DFT results

Crystal & Space group & System & Functional & Remark & Result \\
\hline
alpha-aluminium oxide & R$\bar{3}$c, no. 167 & Ta$_{Al}$ defect, energetically preferred configuration in each charge state & DFT-r2SCAN & not checked against measurements & Ω$_{rel}$ for q = +2 with E$_F$ at the valence-band maximum 10.1 Å^3; relaxation volume for q = +2, E$_F$ at the CBM 26.0 Å^3; ∂E^f/∂ε$_{biax}$, (001) plane, tensile ε > 0, q = +2, E$_F$ = VBM -87 meV/%; rate of change of formation energy with axial tensile strain, stress applied along [100] only, charge +2, electron chemical potential at the valence band maximum -31 meV/% \\
freestanding (001)-oriented HfO$_2$ thin film 6 cation layers thick, cut from the ferroelectric orthorhombic Pca2_1 phase & - & polar c axis, 1×2 supercell, 3 F⁻ adsorbed on the positive surface and as many O replaced by F on the negative surface per 52 Å² cell & r2SCAN+rVV10 & not checked against measurements; it may have no barrier to the lower form; only metastable & average bond length in cation layer 1 from the positive polar surface 2.072 Å; average bond length in cation layer 2 from the positive polar surface 2.131 Å; average bond length in cation layer 3 from the positive polar surface 2.130 Å; average bond length in cation layer 4 from the positive polar surface 2.130 Å; average bond length in cation layer 5 from the positive polar surface 2.128 Å; average bond length in cation layer 6 from the positive polar surface 2.065 Å \\
amorphous InGaZnO4 of low density (5.24 g/cm³) & - & Ga atom (bonded to 5 O at 1.87 to 2.22 Å), defect-free, quenched sample 6 & DFT-r2SCAN & such values missed their lab check; a learned potential made the glass & gallium-71 quadrupolar coupling C_Q -21.2 MHz; EFG asymmetry parameter η 0.30 \\
OH-terminated amorphous SiO$_2$ (4.1 OH nm⁻²) & - & reaction PhCOOH → C7H5O2* + H* (by O-H scission, opening one of the surface's Si-O bonds; PhCOOH = benzoic acid), surface cell area 1.45 nm², p = 10 Pa & transition-state theory on HSE06-D3(BJ)//r2SCAN+rVV10 & r2SCAN+rVV10 missed its lab check on sticking probabilities; one patch of a glass that a learned potential made; the product can fall back, so it assumes a further step that takes 1 s; the slab has a lower form; with estimated vibrations & log₁₀ of the net reaction rate per surface site (s⁻¹) at 150 °C, side reactions ignored -9.7; log₁₀ of the net reaction rate per surface site (s⁻¹) at 250 °C, side reactions ignored -8.7; log₁₀ of the net reaction rate per surface site (s⁻¹) at 350 °C, side reactions ignored -9.4; log₁₀ of the net reaction rate per surface site (s⁻¹) at 450 °C, side reactions ignored -10.0 \\
bare Si(111), with adatoms and rest atoms (2×2) & - & Hf atom (in Cl3Hf; bonded to 3 Cl, and to 2 Si of the surface) of reacted HfCl4 (split into Cl3Hf (on Si) and Cl (on Si)), θ = 0.65 nm⁻² & PBEsol ΔSCF on r2SCAN+rVV10 geometries & not checked against measurements; the real surface's full reconstruction is left out; other products may be lower; less sure, as electrons probably drifted into a level that the hole pulls down; less sure for a transition metal in a compound & shift in Hf 4f7/2 core ionisation energy relative to hafnium attached to 4 Cl in HfCl$_4$ gas -3.19 eV \\
gaseous InCl2(OCH2CF3) & - & name: dichloro(2,2,2-trifluoroethoxo)indium & B2GP-PLYP-D3(BJ)//ωB97X-D3(BJ) & not checked against measurements & VIE 10.97 eV; adiabatic ionization energy 9.97 eV; E(neutral) − E(anion) with both at the neutral equilibrium geometry 0.80 eV; adiabatic electron affinity 2.37 eV; VDE of the anion 3.53 eV \\
HfRuP & P-62m & - & RPBE & not checked against measurements; the phonons aren't converged; the lattice has imaginary phonons at 295 K in one or more functionals & (ρ₀λ)_a, constant mean free path 35.3 ×10⁻¹⁶ Ω m²; ρ₀λ product along c (constant mean free path approximation) 7.76 ×10⁻¹⁶ Ω m²; orientation-averaged ρ₀λ figure of merit in the constant-mean-free-path approximation 16.2 ×10⁻¹⁶ Ω m² \\
TiO$_2$ (structure type α-PbO$_2$) with Zr-for-Ti substitution at a level of 1 Zr per 8 f.u. & - & SG C2, stress = 0 & HSE06 on r2SCAN+rVV10 geometries & not checked against measurements; the α-PbO2-type cell's phonons weren't tested & theoretical bandgap 4.4 eV \\
Sn substituting for Al at the Σ5 (310)[001] symmetric tilt grain boundary in CsCl-type RuAl & - & 1.18 solute atoms per nm² & DFT-PBEsol & not checked against measurements & minimum E$_{seg}$ with respect to an equivalent bulk RuAl site (negative if bound) -0.14 eV \\
wurtzite AlN with Er on 4.17% of the cation sites & - & stress-free, one quasi-random Al46Er2N48 cell & DFT-r2SCAN & the same calculation in HSE06 missed its lab check; 4f levels left out & theoretical bandgap (counting any defect levels) 4.7 eV \\
CH$_3$CH$_2$CH$_2$CH_ad → CH$_3$CH$_2$CH$_2$C_ad + H_ad on Al-terminated γ-TiAl (110) & - & - & optB88-vdW//rev-vdW-DF2 & not checked against measurements & surface reaction energy ΔE, each adsorbate in its own cell -0.41 eV \\
bare Ru(0001) & - & TiCl4 adsorbed on a full inhibitor layer of butanethiol (bound by BuSH → C4H9S* + ½ H2; 5.7 per nm²), less one molecule per cell,, 1.57 nm² cell, gas at 10 Pa & transition-state theory on rev-vdW-DF2//r2SCAN+rVV10 & not checked against measurements; each molecule is taken to wait as the bound ion; it binds more strongly between the inhibitors; the adsorbed precursor is ionized, so this holds only at about one per cell; with estimated vibrations & common logarithm of the fraction of sites occupied by the intact molecule at equilibrium at 250 °C, disregarding reactions -5.0 \\
single Rh adatom on Rh(111) with 25% of the surface-layer atoms replaced by Ru & - & - & RPBE & the same calculation in r2SCAN+rVV10 missed its lab check on metal adatoms; the added element's arrangement is assumed & adsorption energy referenced to the isolated gas-phase atom (negative if bound) -3.957 eV \\
isolated Mo⁰–Xe⁰ atom pair & - & energies in the center-of-mass system, classical scattering by the repulsive branch of the lowest state identified & scalar-relativistic ωB97M-V & not checked against measurements & transport cross section at 100 eV 5.79 Å²; transport cross section at 300 eV 3.61 Å²; transport cross section at 1000 eV 1.96 Å²; transport cross section at 3000 eV 1.05 Å² \\
five-coordinate site of α-AlF$_3$(01$\bar{1}$2) & - & reaction Al* + F* + HCOOH(g) → Al(HCOO)* + HF(g) at a top Al atom (originally bonded to 5 F), in-plane supercell area: 1.92 nm2 & RPBE//r2SCAN+rVV10 & not checked against measurements & reaction energy for uptake of the ligand -0.48 eV \\
a Ga dangling bond (backed by two As and one O) near the interface of Al2O3 on cation-terminated In0.5Ga0.5As(001) & - & 0.5 Å into the In0.5Ga0.5As from interface 2, the lower cation-terminated (001) face of In0.5Ga0.5As against Al2O3, total charge 0, reaction: Ga• + H2 → Ga-H + H & LC-ωPBE & one path at one site in one model; the released atom ends up bonded, not free; not checked against measurements & activation energy for the reverse reaction, E$_a$,r 0.30 eV \\
Si–Si bond scission in SiH$_3$-SiH$_3$ (Si cluster model) by aqueous HF$_2$⁻ & - & 3 additional explicit water molecules, 1 M etchant, associative mechanism & PBE0-D3(BJ)/SMD//B3LYP-D4 & this method missed its lab check & Gibbs free energy of the reactant complex relative to the separated reactants at 25 °C 27.8 kJ/mol; G(TS1) − ΣG(isolated reactants) at 25 °C (Si–F bond formation and 2 H transfers) 67.5 kJ/mol; relative free energy ΔG of the adduct IM1 at 25 °C (separated reactants taken as zero) 60.9 kJ/mol; Gibbs free energy of the second intermediate (bond cleaved, new group on the central atom) relative to the separated reactants at 25 °C 100.3 kJ/mol; ΔG(INT3) vs. separated reactants (bond broken, new group on the center, 25 °C) 96.6 kJ/mol; ΔG$_{PC}$ relative to isolated reactants (T = 25 °C) -51.1 kJ/mol \\
wurtzite AlN & P63mc & vacancy of N, charge +2, spin 1/2, about C3v symmetry, nucleus: Al with 4 N at 1.88 to 1.89 Å, 3.14 Å from the atom with the most spin & DFT-HSE06 & - & ²⁷Al C$_Q$ -0.76 MHz; EFG asymmetry parameter η 0.00; spin-up minus spin-down electron count in the atom's Voronoi cell 0.005 electrons; PAW-sphere s spin population of the atom 0.001 electrons; integrated p spin density inside the atomic PAW sphere -0.001 electrons \\
HfO$_2$:Dy (Pca2₁, 12.5% cation-site substitution, 3.12% of O sites vacant for charge balance) & - & no applied stress, one SQS realization with cell contents Hf$_{28}$Dy$_4$O$_{62}$ & DFT-HSE06 & not checked against measurements & ⟨ε$_∞$⟩ 4.30 \\
amorphous oxide of Ga and Zn in the atomic ratio 1:5 & - & O atom (bonded to 1 Ga and 3 Zn; 3.56 Å from the defect) at interstitial H (charge -1; as H on metal; nearest metals Zn at 1.6 Å, Zn at 2.7 Å, Zn at 2.8 Å, Zn at 3.0 Å and Zn at 3.2 Å) & DFT-r2SCAN & not checked against measurements; a learned potential made the glass; usually not the lowest form at this charge; includes a lasting rearrangement of the glass; without the cell's charged background, about 0.2 eV higher per unit of positive charge; with the core hole its sign may differ & initial-state ΔBE(O 1s) vs. the O mean in the defect-free film 0.30 eV; change in the atom's initial-state O 1s binding energy on introducing the defect -0.15 eV \\
near-interface Si dangling bond (back bonds: 2 N, 1 O) in Si$_2$N$_2$O on Si(001) & - & 3.4 Å into the amorphous Si2N2O from interface 2, total charge 0, reaction: Si-F + H2O → Si-OH + HF & HSE06 + transition-state theory with a kT/h prefactor & one path at one site in one model; the end differs between HSE06 and r2SCAN; not checked against measurements & zero-point-corrected log10 of the reverse reaction rate in s⁻¹ at 125 °C -3.3; zero-point-corrected log10 of the reverse reaction rate in s⁻¹ at 400 °C 3.5 \\
bare W(110) & - & tetrakis(dimethylamido)hafnium adsorbed on a full inhibitor layer of 1,3-diisopropylimidazol-2-ylidene (bound by IiPr → C9H15N2* + ½ H2; 1.3 per nm²), 1.48 nm² cell & transition-state theory on r2SCAN+rVV10 & not checked against measurements; the reference layer relaxed to a lower form; with estimated vibrations & Arrhenius activation energy of molecular desorption at 250 °C 1.00 eV; log₁₀ of the Arrhenius prefactor for desorption of the intact molecule, in s⁻¹, at 250 °C 19.1; lg(k$_{des}$/s⁻¹), molecular desorption, T = 150 °C 7.2; lg(k$_{des}$/s⁻¹), molecular desorption, T = 250 °C 9.5; lg(k$_{des}$/s⁻¹), molecular desorption, T = 350 °C 11.0 \\
β-trisilicon tetranitride & P6$_3$/m, no. 176 & Ag$_{Si}$ defect & DD-RSH-CAM & - & nearest-neighbour distance d$_{NN}$ of Ag (neighbour: N), charge -2 2.03 Å; displacement of Ag from the lattice site in charge state -2 0.07 Å; nearest-neighbour distance d$_{NN}$ of Ag (neighbour: N), charge -3 2.09 Å; displacement of Ag from the lattice site in charge state -3 0.24 Å \\
amorphous oxide of In and Zn in the atomic ratio 1:1 & - & In atom (neighbours O at 2.08, 2.10, 2.14, 2.27 and 2.32 Å; nearest metal In at 3.23 Å; 3.03 Å from the defect) at interstitial H (charge 0; as H on metal; nearest metals Zn at 1.7 Å, In at 2.1 Å, Zn at 2.4 Å, Zn at 2.9 Å and In at 3.0 Å) & HSE06 on r2SCAN geometries & a learned potential made the glass; the structure isn't a minimum in HSE06; this method's Ga and In couplings were 30 to 70% too small in two measured radicals; the isotropic part lacks core polarization; this form is never the stable one in HSE06 & isotropic hyperfine parameter a for In-115 -44.8 MHz; smallest-magnitude principal value of the ¹¹⁵In hyperfine tensor -43.9 MHz; intermediate-magnitude principal value of the ¹¹⁵In hyperfine tensor -44.2 MHz; principal ¹¹⁵In hyperfine coupling constant of greatest magnitude -46.3 MHz \\